Simulation summary

Q: What does PBEsol ΔSCF on r²SCAN+rVV10 geometries give for a surface Hf atom (bonded to 5 O and F, and to O of the adsorbate; 3.4 Å below the adsorbate-free surface's top heavy atom) beside intact adsorbed MoO2Cl2 on HfO2 (amorphous, 6.7 surface F per nm²) (coverage 0.84 per nm²) (remark: its lab check passed, but had no case like this; one small patch, and a learned potential made the glass; the surface is metastable, as it has a lower form; its calibration, in a metal, may not carry over; at best metastable, as a reacted form is lower; less sure for a transition metal in a compound)?
A: The Hf 4f7/2 binding energy (referenced to the vacuum level of the adsorbate-free surface, calibrated to one measured line) is 22.01 eV.